Calculations on the elementary step Si₃H₈* → SiH₃SiH₂* + SiH₃* on the Si-terminated C54-TiSi₂(111) slab bearing 4.4 CH₃CH(CH₃)O species per nm² (1.36 nm² cell) with optB88-vdW//rev-vdW-DF2 (remark: the same calculation in rev-vdW-DF2 missed its lab check on clean surfaces' barriers; the surface itself rearranges; the layer rearranges into a higher form than its reference, and a lower one may exist; an adsorbed state may be short-lived; the layer has a lower arrangement that the search missed; the saddle has no imaginary mode on a rigid slab; counts from the reactant's rearranged layer; the top may be too high, as its layer is in a higher form than the reactant's; the search may have missed a lower arrangement of the layer) yield a reverse activation barrier from the separately adsorbed products of 1.29 eV.
Calculations on the reaction Co(CH3CH(CH3)NCHCNCH(CH3)CH3)* → Co* + CH3CH(CH3)NCHCNCH(CH3)CH3* on Co/Si-terminated CoSi(100) precovered with 12.8 Si per nm² (1.56 nm² cell) with optB88-vdW//rev-vdW-DF2 (remark: the same calculation in rev-vdW-DF2 missed its lab check on clean surfaces' barriers; the surface itself rearranges; the layer rearranges into a higher form than its reference, and a lower one may exist; the path may rise further; only an estimate, as no saddle converged) yield a reverse activation barrier from the separately adsorbed products of 1.27 eV.
Calculations on Si₃H₈(ad) → SiH₃SiH₂SiH₂(ad) + H(ad) on Ni/Si-terminated NiSi(111) precovered with PF₃ at 2.6 × 10¹⁴ cm⁻² (1.16 nm² cell) with optB88-vdW//rev-vdW-DF2 (remark: the same calculation in rev-vdW-DF2 missed its lab check on clean surfaces' barriers) yield a reverse activation barrier from the separately adsorbed products of 1.58 eV and an energy of the transition state less that on the clean surface, both relative to the gas of 0.24 eV.
Calculations on the reaction H2* → 2 H* on Si-terminated IrSi(011) (axes b < a < c) precovered with 15.3 Si per nm² (1.57 nm² cell) with r2SCAN+rVV10//rev-vdW-DF2 (remark: the same calculation in rev-vdW-DF2 missed its lab check on clean surfaces' barriers; the surface itself rearranges; the layer is metastable) yield a reverse activation barrier from the separately adsorbed products of 2.34 eV.
With optB88-vdW//rev-vdW-DF2, we obtain for NH₃* → NH₂* + H* on Ir(211) precovered with 14.6 F/nm² (1.09 nm² cell) (remark: the same calculation in rev-vdW-DF2 missed its lab check on clean surfaces' barriers; the layer rearranges into a lower form than its reference; the layer rearranges into a higher form than its reference, and a lower one may exist; the layer has a lower arrangement that the search missed; the barrier may be too high, as the path starts above the reactants' lowest state; the surface itself rearranges) a reverse activation barrier from the separately adsorbed products of 1.25 eV.
Calculations on the surface reaction SiH₂Cl₂_ad → SiH₂Cl_ad + Cl_ad on Si-terminated TaSi₂(10-12) in the presence of 7.9 coadsorbed Br per nm² (1.53 nm² cell) with rev-vdW-DF2 (remark: this method missed its lab check on clean surfaces' barriers; the surface itself rearranges; the layer rearranges into a lower form than its reference; the layer rearranges into a higher form than its reference, and a lower one may exist; an adsorbed state may be short-lived; the layer has a lower arrangement that the search missed; may include a further rebuilding of the surface; only an estimate, as no saddle converged) yield a reverse activation barrier from the separately adsorbed products of 1.42 eV.
Calculations on Si₃H₈* + Cl* → SiH₃SiH₂SiH₂* + HCl* on Mo₃Si(110) (Si termination, precovered with 8.9 Cl per nm²) (1.35 nm² cell) with optB88-vdW//rev-vdW-DF2 (remark: the same calculation in rev-vdW-DF2 missed its lab check on clean surfaces' barriers; the surface itself rearranges; the layer rearranges into a higher form than its reference, and a lower one may exist; an adsorbed state may be short-lived; the barrier may be too high, as the path starts above the reactants' lowest state) yield a reverse activation barrier from the separately adsorbed products of 3.51 eV.
Calculations on the reaction CH3CH(CH3)CH3* → CH3CH(CH2)CH3* + H* on Al-terminated γ-TiAl(110) precovered with 4.4 Al(CH3) per nm² (1.37 nm² cell) with RPBE//rev-vdW-DF2 yield a reverse activation barrier from the separately adsorbed products of 0.93 eV, an energy of the transition state relative to the gas-phase reactant of 2.64 eV and an energy of the transition state less that on the clean surface, both relative to the gas of 0.68 eV.
Calculations on the reaction H₂* → 2 H* on Al-precovered (17.2 nm⁻²), Al-terminated Al₃Ta(110) (1.4 nm² cell) with RPBE//rev-vdW-DF2 yield a reverse activation barrier from the separately adsorbed products of 1.05 eV, an energy of the transition state relative to the gas-phase reactant of 1.32 eV and an energy of the transition state less that on the clean surface, both relative to the gas of 0.23 eV.
Calculations on the reaction CH3OH* → CH3O* + H* on Ru(10-15) precovered with 5.9 C2H5 per nm² (1.35 nm² cell) with rev-vdW-DF2 (remark: this method missed its lab check on clean surfaces' barriers; the layer rearranges into a higher form than its reference, and a lower one may exist; the layer rearranges into a lower form than its reference; the layer has a lower arrangement that the search missed; the search may have missed a lower arrangement of the layer) yield a reverse activation barrier from the separately adsorbed products of 1.00 eV.
Calculations on the cleavage of AlH(CH₃)₂* into Al(CH₃)₂* and H* on the (111) face of Al/Sc-terminated Al₃Sc predosed with 2.5 Me-amd per square nanometre (2.03 nm² cell, Me-amd: N,N'-dimethylacetamidinate) with RPBE//rev-vdW-DF2 yield a reverse activation barrier from the separately adsorbed products of 0.33 eV and an energy of the transition state relative to the gas-phase reactant of 0.57 eV.
Calculations on the reaction SiH3CH3* → SiH2CH3* + H* on Si-terminated tetragonal MoSi2(112) precovered with 1.8 C6H6 per nm² (1.65 nm² cell) with rev-vdW-DF2 (remark: this method missed its lab check on clean surfaces' barriers; an adsorbed state may be short-lived) yield a reverse activation barrier from the separately adsorbed products of 1.20 eV.